Simulation summary

| crystal | symmetry | case | functional | perpendicular strain ε_⊥ along the (001) normal [%] |
|---|---|---|---|---|
| famatinite Cu₃SbS₄ | - | (001) biaxial strain, ε = +1% | DFT-r2SCAN | -1.328 |
| CsKY2Cd2N4 | I-42m | +1.6% biaxial strain in the (001) plane | DFT-PBEsol | -0.590 |
| Fe₃Co₂Ni₇ | P4̄m2 | (001) biaxial strain, ε = +2.4% | DFT-PBEsol | -2.883 |
| Ca2CrO4 | I4/mmm | +1.5% biaxial strain in the (001) plane | DFT-PBE | -1.073 |